{"formula": "low quartz (silica)", "case": "defect pair of zirconium replacing silicon and sulfur replacing oxygen, net spin 1 μB at charge +3 and 0 μB at charge +2, in a metastable form at charge +2", "xc": "DFT-HSE06", "remark": "it has rearranged away from the named sites; an unsure charge correction; one vibration describes it poorly; such values missed their lab check", "S (q = +3, from the q = +2 geometry)": 69, "effective phonon frequency ħΩ for charge state +3 in the +3/+2 configuration coordinate diagram [meV]": 23, "S (q = +2, from the q = +3 geometry)": 48, "effective phonon frequency ħΩ for charge state +2 in the +3/+2 configuration coordinate diagram [meV]": 25, "PL band width W(0 K) for electron capture by the +3 state [eV]": 0.50}
{"formula": "Ru atom dissolved interstitially in amorphous Ge₂As₃Se₅", "case": "charge 0, mean over cells' lowest sites", "xc": "DD-PBE0 on r2SCAN geometries", "remark": "not checked against measurements; a learned potential made the glass; the guest binds to a flaw of the glass in some cells; the glass settled further in some cells", "E_sol vs. isolated Ru atom [eV]": -6.09}
{"formula": "dinickel silicide", "sg": "No. 62", "case": "V_Si–Cl complex, Cl next to 9 Ni, including the vacancy's formation, Cl taken from Cl2 gas, removed Si referred to the pure element", "xc": "r2SCAN+rVV10 on rescaled r2SCAN geometries", "remark": "not checked against measurements", "energy of solution ΔE_sol (ZPE not included) [eV]": 3.64, "solution energy with zero-point vibrational energy (ZPVE) evaluated at the r2SCAN level [eV]": 3.66}
{"formula": "silicon", "case": "defect pair of hydrogen in an interstitial position and substitutional sulfur, charge 0, spin 1/2, about C3v symmetry, nucleus: Si with 4 Si at 2.35 to 2.36 Å, 3.86 Å from the atom with the most spin, mean of 3 alike", "xc": "DD-PBE0 on HSE06 geometries", "remark": "the cell is far too small for this state", "spin-up minus spin-down electron count in the atom's Voronoi cell [electrons]": 0.009}
{"formula": "reaction Al(Me-amd)(CH3)* → Al(Me-amd)* + CH3* on Al-terminated Ni2Al3(10-11)", "case": "Me-amd: N,N'-dimethylacetamidinate", "xc": "RPBE//rev-vdW-DF2", "remark": "this method puts whole depositions too far uphill", "reaction energy with each species adsorbed separately [eV]": 0.46}
{"formula": "amorphous In-Ga-Zn-O (In:Ga:Zn = 2:1:3)", "case": "In atom (with a share of the trapped electrons; neighbours O at 2.20, 2.28 and 2.45 Å; H at 2.43 Å; nearest metal Zn at 3.08 Å; 1.79 Å from the defect) at an O vacancy holding one H (charge -1; as H on metal; the missing O was bonded to 2 In, 1 Ga and 1 Zn; nearest metals In at 1.8 Å, In at 2.2 Å, Ga at 2.4 Å, Zn at 2.8 Å and Zn at 3.4 Å)", "xc": "DFT-r2SCAN", "remark": "such values missed their lab check, which had only other elements; a learned potential made the glass; it may ionize in a larger cell; metals trap two of the electrons, and in HSE06 such forms are almost never as stable as charge +1; includes a lasting rearrangement of the glass", "¹¹⁵In C_Q [MHz]": -288, "asymmetry η_Q of the quadrupole coupling tensor": 0.73}
{"formula": "silicon carbide", "sg": "No. 216", "case": "S_C at the Si-core Lomer edge dislocation, Burgers vector 1/2⟨110⟩, line along ⟨110⟩, glide plane (001), core structure: 5/7 ring, one defect per 12.3 Å of line", "xc": "DFT-r2SCAN", "remark": "this method missed its lab check in Si; may be much too strong, as the cell's other dislocations add to the shear; the crystal between the cell's cores is strongly sheared", "E_b to the dislocation (E_b > 0 attractive), E_F − E_VBM = 0.34 eV [eV]": 2.86, "E_b to the dislocation (E_b > 0 attractive), E_F − E_VBM = 1.66 eV [eV]": 3.09}
{"formula": "bixbyite indium(III) oxide", "sg": "No. 206", "case": "cadmium replacing indium, on the In site with 6 O neighbours at a mean 2.19 Å, net spin 1 μB at charge 0 and 0 μB at charge -1", "xc": "DFT-HSE06", "remark": "the host also self-traps holes; such barriers missed their lab check, and real ones can be far lower", "Marcus barrier for hole capture in charge state -1 [eV]": 0.04}
{"formula": "Ti(OH)₃-NH₂ + HF/H₃O⁺ reaction (aq, Ti–N cleavage, cluster model of oxidized Ti nitride surface)", "case": "3 further explicit waters, etchant at 1 mol/L, its parts already together, a path on which the metal first binds the new group", "xc": "PBE0-D3(BJ)/SMD//B3LYP-D4", "remark": "this method missed its lab check; includes the metal's uptake of water; the metal may hold too few waters", "ΔG of the product complex vs. separated reactants (25 °C) [kJ/mol]": -90.3}
{"formula": "amorphous Al3O3N", "case": "reaction Al-O + NH3 → Al-NH2 + H-O of one molecule with one Al-O bond, at one 1.98 Å bond picked for a low transition state, with the attacked Al bonded to 4 O and 1 N, and the leaving O to 3 Al at angles of 89° and 138° to the bond", "xc": "transition-state theory on r2SCAN+rVV10", "remark": "not checked against measurements; a learned potential made the glass; other bonds change too; the search is unsure in glasses with a metal; rough, as the saddle's unstable mode wasn't resolved; the attacked bond doesn't fully break; a higher saddle may lie on the way; no tunnelling or back reaction", "log10(r/s⁻¹) for the per-bond rate r at 400 °C and an equilibrium gas pressure of 1 bar": -3.7, "log10(r/s⁻¹) for the per-bond rate r at 900 °C and an equilibrium gas pressure of 1 bar": -0.4}
{"formula": "β-Ga2O3", "sg": "C2/m", "case": "Ag on Ga's site, charge -2, on the Ga site with 6 O at 1.94 to 2.07 Å, atom: Ga with 6 O at 1.87 to 2.10 Å, 3.1 Å from the defect", "xc": "r2SCAN ΔSCF", "remark": "such values missed their lab check, which had only other elements", "Ga 2p BE shift referenced to the same crystallographic site in the pristine host [eV]": -0.93, "Ga 2p core-level binding energy shift relative to the average over Ga sites in the perfect crystal [eV]": -0.98, "initial-state contribution to the Ga 2p core-level shift relative to the same site in the perfect crystal [eV]": -0.91, "final-state contribution to the Ga 2p core-level shift relative to the same site in the perfect crystal [eV]": -0.02}
{"formula": "hydroxylated monoclinic-phase HfO₂(001) at 7.6 bridging OH per nm²", "case": "reaction O-H* + AlEt3 → O-AlEt2* + C2H6 (first ligand exchange), 1.06 nm² cell", "xc": "RPBE//r2SCAN+rVV10", "remark": "not checked against measurements", "energy of adsorption of the unreacted species (exothermic taken as negative) [eV]": 0.19, "net energy change from isolated reactants to isolated products [eV]": -1.31, "final-state energy with the by-product desorbed, referenced to the isolated reactants (best site found) [eV]": -2.16, "reaction energy ΔE_r before product desorption, referenced to the separated reactants [eV]": -1.06, "gaseous product desorption energy [eV]": -0.24}